Calculated properties

Crystal & System & Functional & Remark & Result \\
\hline
amorphous In-Ga-Zn-O (In:Ga:Zn = 2:3:1) & In atom (bonded to 5 O; 3.14 Å from the defect) at interstitial H (charge -1; as a hydroxyl; nearest metals Ga at 2.4 Å, Ga at 2.8 Å, Zn at 2.8 Å, In at 2.9 Å and In at 3.1 Å) & DFT (r2SCAN) & not checked against measurements; a learned potential made the glass; it may ionize in a larger cell; metals trap two of the electrons, and in HSE06 such forms are almost never as stable as charge +1; includes a lasting rearrangement of the glass; without the cell's charged background, about 0.2 eV higher per unit of positive charge; with the core hole its sign may differ & initial-state In 1s core-level shift (CLS) from the mean In binding energy in the defect-free film -0.16 eV; In 1s BE shift (initial state only, same atom, defective minus pristine) 0.20 eV \\
amorphous In-Ga-Zn oxide (In:Ga:Zn = 3:2:1) & O atom (bonded to 2 In and 1 Ga; 2.56 Å from the defect) at an O vacancy holding two H (charge 0; as two H on metals; the missing O was bonded to 2 In and 1 Ga; nearest metals Ga at 2.0 Å, In at 2.0 Å, In at 2.2 Å, Ga at 3.2 Å and Ga at 3.4 Å) & DFT (r2SCAN) & not checked against measurements; a learned potential made the glass; with the core hole its sign may differ & initial-state O 1s core-level shift (CLS) from the mean O binding energy in the defect-free film -0.22 eV; O 1s BE shift (initial state only, same atom, defective minus pristine) -0.07 eV \\
a-HfO2 on monolayer WSe2 & W atom (bonded to 5 Se at 2.49 to 2.54 Å and 1 W at 3.09 Å; 2.5 Å from the defect's centre; 3.1 Å into the monolayer WSe2 from the other interface) at a Se vacancy (charge -1; spin moment 1 μB; 1.6 Å into the monolayer WSe2 from the interface) in a stack & PBEsol ΔSCF on HSE06+D3(BJ) geometries & atoms' shifts narrowly missed their lab check; one small model of the interface; the mean of any spin-split line & W 4f core-level binding-energy shift relative to the mean line inside the defect-free monolayer WSe2 -0.58 eV \\
P on N's site beside a vacancy of N in free-standing monolayer h-BN & - & dielectric-dependent range-separated hybrid r²SCAN & the conduction band edge is a weakly bound state; such values missed their lab check & (+/0) level's depth below the conduction band minimum 4.83 eV; (0/-) level's depth below the conduction band minimum 2.41 eV \\